Task: estimate the PBE against the same structure result for half-Heusler TiNiSi (compare: structure).
Answer: PBE energy above the lower-lying structure in the trial's report 84 meV atom⁻¹

Task: estimate the PBE against the same structure result for rutile NbO2 in P42/mnm (compare: structure).
Answer: PBE energy above the lower-lying structure in the trial's report 33 meV atom⁻¹